Calculated properties

## MgZnO<sub>2</sub> (Pmc2₁) with 6.25% Si substitution for Mg (1.3×10²¹ cm⁻³), ordered-alloy model without spin-orbit coupling, periodic arrangement of neutral dopant atoms, undoped bulk r2SCAN cell dimensions
TASK on r2SCAN geometries results
remark: not checked against measurements
Fermi level above the conduction band edge (undoped host with as many electrons in rigid bands): 1.484 eV
density of states at the Fermi level (undoped host with as many electrons in rigid bands): 3.4e+21 per eV per cm³

## S at the Σ7 (0001) twist grain boundary in hcp Ru, one solute atom per 1.33 nm²
DFT (PBEsol) results
remark: the same calculation in r2SCAN missed its lab check
segregation energy from a substitutional site in bulk Ru (negative if bound) (most stable site): -1.46 eV

## 4H-carborundum, Si-Sc pair (Si<sub>C</sub>–Sc<sub>Si</sub>), 4H polytype, charge +3, on the Si site with 4 C at 1.88 to 1.89 Å and the C site with 4 Si at 1.89 Å, atom: C with 5 Si at 1.91 to 2.00 Å, 1.9 Å from the defect
PBEsol ΔSCF on r2SCAN geometries results
remark: such values missed their lab check
core-level C 1s binding-energy shift (relative to the same site in the perfect crystal): 2.00 eV
core-level C 1s binding-energy shift (relative to the mean over C's sites in the perfect crystal): 2.02 eV

## germanium, substitutional Mg dopant (Mg<sub>Ge</sub>), at the measured lattice, charge -1, spin 1/2, about Cs symmetry, nucleus: Ge with 4 Ge at 2.44 to 2.46 Å, 6.32 Å from the atom with the most spin, mean of 2 alike
hybrid DFT (HSE06) results
remark: not fully relaxed; probably depends on the cell's size; sensitive to the k-mesh
net spin on the atom (in its Voronoi cell): 0.022 electrons
net s spin on the atom (in its PAW sphere): 0.001 electrons
net p spin on the atom (in its PAW sphere): 0.014 electrons
net d spin on the atom (in its PAW sphere): 0.001 electrons

## amorphous In-Ga-Zn oxide (In:Ga:Zn = 2:1:3), Zn atom (bonded to 4 O; 2.40 Å from the defect) at an O vacancy (charge +2; the missing O was bonded to 2 Ga and 2 Zn; nearest metals Ga at 1.9 Å, Zn at 2.4 Å, Ga at 2.4 Å, Zn at 2.5 Å and Zn at 3.6 Å)
HSE06 on r2SCAN geometries results
remark: such values missed their lab check; a learned potential made the glass; includes a lasting rearrangement of the glass
quadrupole coupling C_Q of ⁶⁷Zn: -22.2 MHz

## TiSi2 (space group Cmcm), N trapped at a vacancy of Ti, N next to 3 Si and 1 Ti
DFT (r2SCAN) results
shortest N-Si distance: 1.75 Å
shortest N-Ti distance: 2.17 Å
distance of N from the nearest ideal Ti site (a vacated one): 1.62 Å

## α-quartz silicon(IV) oxide, Ga-Al pair (Ga<sub>Si</sub>–Al<sub>Si</sub>), charge -1, spin 1/2, about C1 symmetry, nucleus: Si with 4 O at 1.58 to 1.62 Å, 3.91 Å from the atom with the most spin
r2SCAN on HSE06 geometries results
net spin on the atom (in its Voronoi cell): 0.000 electrons

## the reaction HCOOH* → HCO* + OH* on Mo(110) precovered with 1.7 C6H6 per nm², 1.75 nm² cell
r2SCAN+rVV10//rev-vdW-DF2 results
remark: the same calculation in rev-vdW-DF2 missed its lab check on clean surfaces' barriers; the clean surface's cell may differ in width
energy of the transition state less that on the clean surface, both relative to the gas: -0.09 eV

## elemental silicon, Te-Ge pair (Te<sub>Si</sub>–Ge<sub>Si</sub>), net spin moment: 0 μB for charge +2, 1 μB for charge +1
DD-r2SCAN results
remark: such values missed their lab check
relaxation energy (charge +2, from the geometry of charge +1): 0.03 eV
Huang Rhys factor (charge +2, from the geometry of charge +1): 0.89
effective phonon energy (charge +2, along the +2/+1 configuration coordinate): 34 meV
relaxation energy (charge +1, from the geometry of charge +2): 0.03 eV
Huang Rhys factor (charge +1, from the geometry of charge +2): 0.87
effective phonon energy (charge +1, along the +2/+1 configuration coordinate): 32 meV

## monoclinic HfO2 (space group P21/c), W on Hf's site next to a vacancy of O, on the O site with 3 Hf neighbours at a mean 2.08 Å, net spin 1 μB at charge +3 and 2 μB at charge +2
hybrid DFT (HSE06) results
remark: the spin is unsure; the pair isn't bound at some charges
transition level above valence band (+3/+2): 2.90 eV
transition level below conduction band (+3/+2): 2.82 eV

## CH<sub>3</sub>CH(CH<sub>3</sub>)OH* → CH<sub>3</sub>CH(CH<sub>3</sub>)O* + H* on Ir(111) precovered with 7.8 Cl/nm², cell cross-section 1.03 nm^2
rev-vdW-DF2 results
remark: this method missed its lab check on clean surfaces' barriers; the barrier may be too high, as the path starts above the reactants' lowest state; the search may have missed a lower arrangement of the layer
energy of the transition state relative to the gas-phase reactant: 0.80 eV
energy of the transition state less that on the clean surface, both relative to the gas: 0.95 eV

## amorphous mixed oxide of indium, gallium and zinc in the atomic proportions 1:3:6, O atom (neighbours Zn at 1.90 Å (which has 4 O), Zn at 1.97 Å (4 O), Zn at 2.00 Å (4 O), Zn at 2.09 Å (5 O); 3.06 Å from the defect) at an O vacancy with one H 4.0 Å away (charge -1; as H on metal; the missing O was bonded to 2 Ga and 2 Zn; the metals nearest to the vacant site are Ga at 1.3 Å, Zn at 1.8 Å, Zn at 2.0 Å, Zn at 3.1 Å and Ga at 3.6 Å)
LAK ΔSCF on r2SCAN geometries results
remark: not checked against measurements; a learned potential made the glass; metals trap two of the electrons, and in HSE06 such forms are almost never as stable as charge +1; includes a lasting rearrangement of the glass; without the cell's charged background, about 0.2 eV higher per unit of positive charge
core-level O 1s binding-energy shift (relative to its element's mean in the defect-free film): -0.19 eV

## aqueous half-reaction [TiF(OH)(H<sub>2</sub>O)<sub>4</sub>]²⁺ + e⁻ ⇌ [TiF(OH)(H<sub>2</sub>O)<sub>4</sub>]⁺
PBE0-D3(BJ)/SMD//B3LYP-D4 with no outer waters and a literature proton hydration energy results
remark: the same calculation in ωB97M-V/SMD missed its lab check; the method's mean absolute error on like measurements is 0.38 V
standard reduction potential vs SHE: 0.39 V

## Ga-Zn-O in the amorphous phase (Ga:Zn at. ratio 1:2), O atom (of a hydroxyl; neighbours Zn at 2.05 Å (which has 4 O), Ga at 2.19 Å (5 O), Zn at 2.19 Å (5 O); H at 0.968 Å; 0.97 Å from the defect) at interstitial H (charge -1; as a hydroxyl; nearest metals Zn at 2.5 Å, Zn at 2.6 Å, Ga at 2.7 Å, Zn at 2.7 Å and Ga at 2.7 Å)
LAK on r2SCAN geometries results
remark: such values missed their lab check; a learned potential made the glass; metals trap two of the electrons, and in HSE06 such forms are almost never as stable as charge +1; includes a lasting rearrangement of the glass
quadrupole coupling C_Q of ¹⁷O: -7.03 MHz
field-gradient asymmetry η: 0.26

## amorphous HfO<sub>2</sub> film on amorphous In<sub>3</sub>GaZn<sub>2</sub>O<sub>8</sub>, model's only O atom bonded to two Hf and two In in the amorphous HfO2 in a stack
PBEsol on HSE06 geometries results
remark: atoms' shifts narrowly missed their lab check; one small model of the interface
initial-state O 1s binding-energy shift (relative to the mean line inside the amorphous HfO2): 0.59 eV

## amorphous WO3, reaction W-O + H2O → W-OH + H-O of one molecule with one W-O bond, at one 1.83 Å bond picked as typical, with the attacked W bonded to 6 O, and the leaving O to 2 W at an angle of 112° to the bond, at the transition state
r2SCAN+rVV10 results
remark: a learned potential made the glass; its cells are open ones, with large voids; the attacked bond doesn't fully break
imaginary wavenumber with the rest of the glass held still: 954 cm-1
distance from the attacked W to the leaving O: 2.03 Å
distance from the attacked W to the molecule's O: 2.10 Å
distance from the molecule's O to the transferred H: 1.27 Å
distance from the leaving O to the transferred H: 1.16 Å

## interstitial O atom in the vicinity of the SiO<sub>2</sub>/Si<sub>3</sub>N<sub>4</sub> interface, depth 5.8 Å in amorphous SiO<sub>2</sub> measured from interface 1, bonds to 1 O and 1 Si in the 0 charge state and to 2 Si in the -2 state
DFT (r2SCAN) results
remark: one site in one model; a metastable level in HSE06; its depth differs with its charge; the same calculation in HSE06 missed its lab check
transition level above valence band of amorphous Si3N4 (0/-1): 0.44 eV

## AbC AbC parallel bilayer, CdI<sub>2</sub>-type ZnBr<sub>2</sub> on PtSe<sub>2</sub>, atomic planes listed from the bottom, A/B/C for anions, layers strained to share one in-plane unit cell
optB86b-vdW results
remark: not checked against measurements
electrostatic potential step (vacuum above minus below): 228.8 mV
interlayer shear mode of rigid layers: 14.5 cm-1
interlayer breathing mode of rigid layers: 25.5 cm-1

## CH<sub>3</sub>CH<sub>2</sub>OH* → CH<sub>3</sub>CHOH* + H* on Rh(111) precovered with 9.9 F/nm², cell cross-section 1.01 nm^2
rev-vdW-DF2 results
C-H distance in the transition state (breaking bond): 1.81 Å
magnitude of the transition state's imaginary frequency (rigid slab): 498 cm-1
net Bader charge on the adsorbate in the transition state: 0.49 e
zero-point correction to the forward barrier: -0.16 eV

## In-Zn-O in the amorphous phase (In:Zn at. ratio 1:1), In atom (bonded to 6 O at 2.12 to 2.26 Å), no defects, quench #6
HSE06 on r2SCAN geometries results
remark: such values missed their lab check, which had only other elements; a learned potential made the glass
quadrupole coupling C_Q of ¹¹⁵In: -66 MHz

## gallium monoarsenide, vacancy-B pair (V<sub>Ga</sub>–B<sub>Ga</sub>), charge 0, spin 3/2, about Cs symmetry, nucleus: As with 1 B at 2.16 Å and 3 Ga at 2.49 Å, 3.47 Å from the atom with the most spin
DD-PBE0 on HSE06 geometries results
remark: the ground state is unsure; the isotropic part lacks core polarization
isotropic ⁷⁵As hyperfine coupling a: 22.3 MHz
axial ⁷⁵As hyperfine coupling b (A∥ = a + 2b): 5.34 MHz

## SiMe3(NMe2) adsorbed on AlN(10-10), with one NH2 on each top Al and one H on each top N, associative (non-dissociative) adsorption at 1.08 nm⁻²
r2SCAN+rVV10 results
net Bader charge on the adsorbate: -0.01 e
vacuum level shift on adsorption: -0.15 eV

## polar Pca2₁ HfO<sub>2</sub> containing Y on 12.5% of cation sites together with compensating O-site vacancies on 3.12% of O sites, (001) thin film under +2% biaxial strain, one quasirandom Hf<sub>28</sub>Y<sub>4</sub>O<sub>62</sub> supercell
DFT (LDA) results
remark: not checked against measurements
mean static permittivity (at fixed strain): 23.3
static permittivity normal to the film (at fixed strain): 24.3
mean optical permittivity: 4.98
static permittivity along the long axis a (at fixed strain): 20.3
static permittivity along b (at fixed strain): 25.2
static permittivity along the polar axis c (at fixed strain): 24.3

## bare, unpassivated NiSi(010) (space group No. 62, Pnma setting, b shortest), surface Ni atom (bonded to 4 Si, and to C and Al of the adsorbate; 0.3 Å above the adsorbate-free surface's top heavy atom) beside intact adsorbed AlMe2(OiPr), at a coverage of 0.44/nm²
PBEsol ΔSCF on r2SCAN+rVV10 geometries results
remark: its lab check passed, but had no case like this; the thin slab distorts; the surface is metastable, as it has a lower form; its calibration, in a metal, may not carry over; at best metastable, as a reacted form is lower
core-level Ni 2p3/2 binding energy (from the Fermi level, calibrated to one measured line): 852.88 eV

## step Al(CH<sub>3</sub>)<sub>2</sub>ClI* → Al(CH<sub>3</sub>)ClI* + CH<sub>3</sub>* on the (001) surface of η2-CuAl (b < c < a) with Al/Cu termination
rev-vdW-DF2 results
remark: this method puts whole depositions too far uphill
reaction energy (each species adsorbed separately): -0.55 eV

## amorphous mixed oxide of indium, gallium and zinc in the atomic proportions 1:4:1, Zn atom (bonded to 5 O at 2.00 to 2.31 Å), no defects, quench #3
HSE06 on r2SCAN geometries results
remark: such values missed their lab check; a learned potential made the glass
quadrupole coupling C_Q of ⁶⁷Zn: 27.1 MHz

## adsorbed SiH<sub>3</sub>N(CH<sub>3</sub>)<sub>2</sub> splitting into adsorbed N(CH<sub>3</sub>)<sub>2</sub> and adsorbed SiH<sub>3</sub> on the Si-terminated (10-12) facet of NbSi<sub>2</sub>, precovered with 3.9 CH<sub>3</sub>O nm⁻², cell cross-section 1.53 nm^2
harmonic transition-state theory on RPBE//rev-vdW-DF2 results
remark: an adsorbed state may be short-lived; only an estimate, as no saddle converged; may be too fast, as any rise to the separated fragments isn't counted; further bonds break past the saddle
log10 of the forward rate constant in s⁻¹ (200 °C): 9.8
log10 of the forward rate constant in s⁻¹ (300 °C): 10.3
log10 of the forward rate constant in s⁻¹ (400 °C): 10.7

## amorphous Ga-Zn oxide (Ga:Zn = 1:1), Ga atom (bonded to 4 O; to 5 O without the defect; 2.17 Å from the defect) at an O vacancy (charge +2; the missing O was bonded to 2 Ga and 2 Zn; nearest metals Ga at 2.2 Å, Zn at 2.4 Å, Zn at 2.5 Å, Ga at 2.6 Å and Ga at 3.2 Å)
HSE06 on r2SCAN geometries results
remark: such values missed their lab check; a learned potential made the glass
quadrupole coupling C_Q of ⁷¹Ga: -11.4 MHz

## In-Zn-O in the amorphous phase (In:Zn at. ratio 2:1), O atom (bonded to 3 In and 1 Zn; 3.88 Å from the defect) at an O vacancy (charge +2; the missing O was bonded to 2 In and 1 Zn; nearest metals In at 2.1 Å, Zn at 2.4 Å, In at 3.0 Å, Zn at 3.0 Å and In at 3.2 Å)
LAK on r2SCAN geometries results
remark: such values missed their lab check; a learned potential made the glass; includes a lasting rearrangement of the glass
quadrupole coupling C_Q of ¹⁷O: 1.67 MHz

## cubic diamond (carbon), substitutional Hf dopant (Hf<sub>C</sub>), charge +1, spin 1/2, about Cs symmetry, nucleus: C with 4 C at 1.49 to 1.58 Å and 1 Hf at 2.54 Å, 1.49 Å from the atom with the most spin, mean of 2 alike
r2SCAN on HSE06 geometries results
remark: in a test radical the isotropic part was over 25% off the all-electron value
isotropic ¹³C hyperfine coupling a: -4.60 MHz
axial ¹³C hyperfine coupling b (A∥ = a + 2b): 3.09 MHz

## monoclinic zirconium(IV) oxide, Ta-Ca pair (Ta<sub>Zr</sub>–Ca<sub>Zr</sub>), charge 0, spin 1/2, about C1 symmetry, nucleus: O with 2 Zr at 2.01 Å and 1 Ca at 2.31 Å, 2.89 Å from the atom with the most spin
r2SCAN on HSE06 geometries results
remark: this charge is never the stable one; in a test radical the isotropic part was over 25% off the all-electron value
isotropic ¹⁷O hyperfine coupling a: -5.96 MHz
axial ¹⁷O hyperfine coupling b (A∥ = a + 2b): -6.67 MHz

## gaseous Si(nBu)F3, name: butyltrifluorosilane
binary-encounter-Bethe (BEB) theory on G0W0 levels//ωB97X-D3(BJ) results
remark: not checked against measurements
electron-impact ionization rate coefficient (Maxwellian electrons, kT = 2 eV): 1.3e-16 m³/s
electron-impact ionization rate coefficient (Maxwellian electrons, kT = 3 eV): 1.6e-15 m³/s
electron-impact ionization rate coefficient (Maxwellian electrons, kT = 5 eV): 1.4e-14 m³/s
electron-impact ionization rate coefficient (Maxwellian electrons, kT = 10 eV): 9e-14 m³/s